Calculated properties

Experimentally, Sb (rhombohedral, R-3m) has a work function of 4.6 eV. When rhombohedral antimony(0001) (18.4 Å film) is calculated with DFT (r2SCAN), the work function is 4.25 eV. We ran SevenNet-l3i5 (machine-learned potential) on Ta₂MoCo₉ (#166) and found that its volume is 11.9 Å³ per atom. We ran DFT-PBE on ordered Cd₀.₄Zn₀.₆Se₀.₈Te₀.₂ (#44) and found that its lattice constant a is 4.229 Å, its lattice constant b is 4.248 Å, its lattice constant c is 30.20 Å, its density is 5.292 g/cm³, its mean distance to the nearest neighbour is 2.575 Å and its shortest distance between two atoms is 2.510 Å. Experiment gives PbS (Fm-3m) an electron affinity of 4.6 eV (300 K). When the (110) surface of galena (lead sulfide) (10.6 Å film) is calculated with SCAN, the electron affinity is 4.34 eV.